RhGe [Pm-3m] by r2SCAN meta-GGA → near-Fermi-level density of states (DOS, window half-width ≈ 0.2 eV) 1.082 states/eV per atom
MoTa [R-3m], biaxially strained by +4.5% in the (0001) plane by LAK → near-Fermi-level density of states (DOS, window half-width ≈ 0.2 eV) 0.853 states/eV per atom
Rb2KFe2F7 [I4/mmm] by PBE+U → formation enthalpy -2.83 eV atom⁻¹
NiPtCo [P3m1] by SevenNet-l3i5 (machine-learned potential) → average volume per atom 13.0 A^3/atom
Sn2HfBa3O9 [P4/mmm] by SCAN (remark: doubtful: it includes the strain energy of another functional's geometry) → formation enthalpy -2.95 eV atom⁻¹
BiAuHg2 [F-43m], at p = 6 GPa by r2SCAN+rVV10 → calculated Eg 0.00 eV
ZnHgSTe [Pmm2], +1.6% biaxial strain in (001), no Poisson relaxation by DFT (PBE) → frequency of the lowest Γ-point optical mode (negative values denote imaginary frequencies) 32.49 cm^-1
AlIn2P2As [Cm], uniaxially strained by +2% along [010] by DFT (PBEsol) → average volume per atom 24.6 A^3/atom